Crystal & Space group & Method & Bulk modulus [GPa] \\
\hline
Hf4AsN4Te & Pmmm & r²SCAN & 121 \\
Mg2Si2As3P & C2 & r²SCAN & 69 \\
As2Mo & C2/m, No. 12 & r²SCAN & 150 \\
BaCa2Cl6 & P-31m, No. 162 & r²SCAN & 26 \\